1. BaAuInGe2 (I-4m2): LAK calculated band gap 0.00 eV
2. InAl3N2As2 (P3m1), +0.5% biaxial strain in the (11-20) plane: AM05 calculated band gap 0.00 eV
3. CsVOBrCl₃ (P1), biaxial ε∥ = -1%, (100) plane: N12-SX calculated band gap 2.16 eV
4. KTlSeS (Ima2), +2.25% uniaxial deformation along [010]: HISS+SOC calculated band gap 2.39 eV
5. Rb2H2S (C2/c): DD-RSH-CAM calculated band gap 5.64 eV
6. Ti₂InC MAX phase, biaxial ε∥ = +1.2%, (101̄0) plane: HSE06 hybrid DFT calculated band gap 0.00 eV [lab value: unstrained Ti2InC (P63/mmc): band gap 0 eV (a metal, no gap)]
7. Ag₂ZnSiO₄ (I4̄2m): LDA+U+SOC calculated band gap 0.45 eV
8. KCuC2 (P4/mmm): HSE06 hybrid DFT calculated band gap 2.99 eV